First-principles data

[r2SCAN+rVV10] layered hexagonal (held flat) ZnO with In on 12.5% of the cation sites and compensating vacancies on 6.25% of the cation sites, stress-free, one quasi-random Zn39In6O48 cell: effective number of nearest neighbors of Zn = 4.2, average bond length of Zn = 2.013 angstrom, effective number of nearest neighbors of In = 4.6, average bond length of In = 2.091 angstrom, effective number of nearest neighbors of O = 4.0, average bond length of O = 2.024 angstrom